Simulation summary

ordered Al0.5In0.5GaO3 (Cm)
functional: DD-r²SCANH
theoretical VBM–CBM gap: 5.39 eV

TaWS3Se (P3m1)
functional: HSE06+D3(BJ)
theoretical VBM–CBM gap: 0.00 eV

strontium cadmium oxide SrCdO2 (P4/mmm)
functional: r2SCAN
theoretical VBM–CBM gap: 0.59 eV

CsNdSe$_2$ (R-3m, No. 166), on the lattice of CsNdS2
functional: HSE06
remark: doubtful
theoretical VBM–CBM gap: 2.30 eV